Simulation summary

When Ga₄AlPAs₄ (space group I-4m2, No. 119) is calculated with PBE+D3, the average volume per atom is 23.0 Å^3/atom.

When GaAl₂As₃ (space group P3m1, No. 156) is calculated with PET-MAD-S 1.6 (machine-learned potential), the ΔE_f is -0.56 eV/atom.